crystal	space group	theory	bulk modulus B [GPa]
Dy3CuGeSe7	P63	r2SCAN	57
rhombohedral Al$_{7}$Au$_{3}$La	No. 167	r2SCAN	107
hexagonal FeNb$_{2}$Si$_{3}$	No. 194	r2SCAN	230
trigonal BaCu$_{2}$Ge$_{2}$Sr	No. 164	r2SCAN	54
CoVSe2	P-4m2	r2SCAN+rVV10	32
rhombohedral Ru$_{3}$Ta	No. 166	r2SCAN	297
rhombohedral Ba$_{3}$InO$_{6}$Rh	No. 167	r2SCAN	111
Ba2In2Ge	C2/m	r2SCAN	32
tetragonal BaScSn	No. 129	r2SCAN	32
HfTiN2	P63/mmc	r2SCAN	266
tetragonal CoCu$_{3}$Ga$_{4}$Y$_{2}$	No. 115	r2SCAN	104
NbRu2Ir	P4/mmm	r2SCAN	306